Computed values

r²SCAN run on Sn substituted for Si at the (211) twin boundary of C11b-type WSi2, solute coverage of one atom per 0.85 nm² (remark: not checked against measurements) finished: segregation energy from a substitutional site in bulk WSi2 (negative if bound) (most stable site) = -1.15 eV